Crystal	Space group	Method	Volume [Å3/atom]
rhombohedral PbCs2S2O8	R-3m	r2SCAN meta-GGA	17